With r2SCAN+rVV10, we obtain for the etch step (*C)3Si• + COF2(g) → (*C)3SiF + COF(g) (the dangling bond taking F from COF2) on (0001) face of 4H-SiC with one hydrogen atom bonded to every surface silicon atom (0.98 nm² supercell) (remark: on the hexagonally stacked one of this polytype's two terraces) a barrier ZPE correction (referenced to the adsorbed initial state) of -0.08 eV, a zero-point energy correction to the TS energy with respect to the isolated reactants of -0.07 eV, a ZPE(adsorbed reactant state) − ZPE(separated reactants) of 0.01 eV and a ZPE correction to the reaction energy (separated reactants → separated products) of -0.07 eV.